Calculated properties

formula	symmetry	system	method	result
calcium hexafluorotitanate (CaTiF6)	No. 225	-	DFT (PBEsol)	calculated energy band gap 4.87 eV
HgCdBeS3	No. 156	(11-20) surface plane, slab thickness = 5.8 Å	DFT (PBEsol)	ionization potential 5.97 eV